Computed values

With HSE06 hybrid DFT, we obtain for Mg2AsI [P-3m1] a calculated least direct gap of 2.93 eV.
Calculations on Mg2AlC [P-3m1] with r2SCAN+rVV10, from the Fermi surface yield a mean plasma frequency of 4.78 eV.
Calculations on Pt7Zn [Fm-3m] with isotropic Eliashberg theory in r2SCAN yield a superconducting temperature by isotropic Eliashberg theory in r2SCAN of 0.7 K.
With GGA-PBEsol, we obtain for NaSrAu2P2 [P-3m1] a phonon-limited resistivity at 300 K along the best direction of 11.84 μΩ cm, a ratio of the highest to the lowest resistivity by direction of 182.57, a phonon-limited resistivity at 77 K by Ziman's formula of 2.98 μΩ cm, a rise of the phonon-limited resistivity with temperature at 300 K of 0.37 % per K, a Drude lifetime of the electrons at 300 K of 16.9 fs and a plasma energy in PBEsol of 4.05 eV.
With r2SCAN meta-GGA, we obtain for LiCu2VS4 [P-42m] a volume of 21.3 Å³ per atom.
With r2SCAN, of the electrons alone, at long wavelengths, we obtain for CaSnTe2 [Pm] a birefringence of 0.517 and a refractive index of 4.530.
Calculations on Ra2AuPb [Fm-3m] with PBEsol with the coupling to phonons yield a Sommerfeld coefficient γ of 13.88 mJ/(mol K²).
As measured, MgTiO3 (R-3) has a band gap of 3.7 eV (298 K). With HSE06 hybrid DFT, we obtain for geikielite (magnesium titanate) a calculated least direct gap of 5.33 eV.